DFT results

1. PtS<sub>2</sub>/WSe<sub>2</sub> vdW heterojunction: r2SCAN+rVV10 with HSE06 band edges CBO (PtS<sub>2</sub> − WSe<sub>2</sub>) -0.723 eV
2. TeO<sub>2</sub>/MoTe<sub>2</sub> vdW heterojunction: r2SCAN+rVV10 with HSE06 band edges CBO (TeO<sub>2</sub> − MoTe<sub>2</sub>) 0.730 eV
3. YOI/SnSe<sub>2</sub> vdW heterojunction: r2SCAN+rVV10 with HSE06 band edges CBO (YOI − SnSe<sub>2</sub>) 2.63 eV
4. GeS/PtSSe vdW heterojunction: r2SCAN+rVV10 with HSE06 band edges CBO (GeS − PtSSe) 0.712 eV